DFT results

compound, symmetry, system, method, remark, result
trigonal HgMgS2, P3m1, +2.25% axial strain along [1-100] at fixed cross-section, r2SCAN+D3(BJ), -, strain energy 3.157 meV/atom; uniaxial stress (tension positive) 1.865 GPa
monoclinic SnAuAg4, C2, -3.6% axial strain along [001] at fixed cross-section, r2SCAN meta-GGA, doubtful, strain energy 12.05 meV/atom
B2 PdAl, Pm-3m, +2.4% biaxial strain in the (001) plane, EAM (force field), -, strain energy -12.14 meV/atom; half-trace of the in-plane stress tensor (compression negative) -3.705 GPa
trigonal PdLiKCl6, P312, "(11-20) plane strained biaxially by -2.4%, remaining dimensions unchanged", PET-OMat-S (machine-learned potential), -, strain energy 3.441 meV/atom; half-trace of the in-plane stress tensor (compression negative) -0.898 GPa
orthorhombic AlGa3P2As2, Fmm2, shear strain of +3.6% between the [010] and [001] directions, WC, -, strain energy 5.186 meV/atom; shear stress 2.063 GPa
beta-aluminum titanate, -, -2% [001] uniaxial strain, vdW-DF3-opt2, -, strain energy 3.211 meV/atom; uniaxial stress (tension positive) -5.042 GPa
tetragonal Y2O2Te (yttrium oxytelluride), I4/mmm, -1.6% equibiaxial strain in (110), r2SCAN meta-GGA, -, strain energy 5.897 meV/atom; half-trace of the in-plane stress tensor (compression negative) -3.005 GPa
Ba2ZrPbO6, Fm-3m, -1% uniaxial strain along [111], MS0, -, strain energy 1.049 meV/atom; uniaxial stress (tension positive) -1.910 GPa
fcc gold, -, +1.5% [111] uniaxial strain, MS0, doubtful, strain energy 1.125 meV/atom
rhombohedral Zn2HgCdS4, R3m, -3% [11-20] uniaxial strain, r2SCAN+D3(BJ), -, strain energy 3.968 meV/atom; uniaxial stress (tension positive) -1.931 GPa
wurtzite magnesium selenide, P6_3mc, +1.5% [1-100] uniaxial strain, DFT (PBEsol), -, strain energy 0.739 meV/atom; uniaxial stress (tension positive) 0.622 GPa
monoclinic Sn2CdPbTe4, P2/m, -0.8% [001] uniaxial strain, BEEF-vdW, -, strain energy 0.297 meV/atom; uniaxial stress (tension positive) -0.326 GPa
monoclinic Ca5SrO6, C2/m, -1% equibiaxial strain in (001), DFT (PBEsol), -, strain energy 2.074 meV/atom; half-trace of the in-plane stress tensor (compression negative) -2.391 GPa
tetragonal KRb2CsS2, P-4m2, +3.6% axial strain along [100] at fixed cross-section, rev-vdW-DF2, -, strain energy 3.652 meV/atom; uniaxial stress (tension positive) 0.868 GPa
rhombohedral SrTiO3 (strontium titanate), R-3, +3% equibiaxial strain in (10-10), rigid-ion Morse (force field), -, strain energy 15.89 meV/atom; half-trace of the in-plane stress tensor (compression negative) 5.906 GPa
rhombohedral In6NP4As, R3, +2% equibiaxial strain in (0001), SevenNet-l3i5+D3(BJ) (machine-learned potential), -, strain energy 6.482 meV/atom; half-trace of the in-plane stress tensor (compression negative) 2.149 GPa
tetragonal HfZrO4 (HZO), I-4m2, +1.5% equibiaxial strain in (001), DFT (PBEsol), -, strain energy 5.235 meV/atom; half-trace of the in-plane stress tensor (compression negative) 4.156 GPa
rhombohedral SrCO3 (strontium carbonate), R3m, +1.5% [0001] uniaxial strain, SevenNet-0 (machine-learned potential), -, strain energy 0.378 meV/atom; uniaxial stress (tension positive) 0.601 GPa
cubic GeSi7, P-43m, +2.4% axial strain along [111] at fixed cross-section, GFN1-xTB (tight binding), -, strain energy 5.935 meV/atom; uniaxial stress (tension positive) 3.465 GPa
CdZn5S4Se2, P3m1, +1.12% shear strain between [11-20] and [1-100], PET-MAD-S 1.6 (machine-learned potential), -, strain energy 0.214 meV/atom; shear stress 0.300 GPa
tetragonal Al2ScN3, I-4m2, -2.25% [100] uniaxial strain, DFT (PBEsol), -, strain energy 4.701 meV/atom; uniaxial stress (tension positive) -5.730 GPa
rhombohedral BaCN2 (barium cyanamide), R-3m, +0.5% equibiaxial strain in (0001), PET-OMat-S (machine-learned potential), -, strain energy 0.203 meV/atom; half-trace of the in-plane stress tensor (compression negative) 0.315 GPa
rhombohedral GaAl3InCuO8, R3m, -0.5% equibiaxial strain in (0001), PET-MAD-S 1.6 (machine-learned potential), -, strain energy 0.492 meV/atom; half-trace of the in-plane stress tensor (compression negative) -1.593 GPa
chalcopyrite zinc germanium phosphide, -, -1% equibiaxial strain in (110), r2SCAN meta-GGA, -, strain energy 2.365 meV/atom; half-trace of the in-plane stress tensor (compression negative) -1.927 GPa